Calculated properties

Within GGA-PBE, CoAuSi2 in Pmn21 (-3.6% uniaxial strain along [100], other dimensions held) (remark: doubtful) is found to have an E_strained − E_unstrained of 12.31 meV/atom.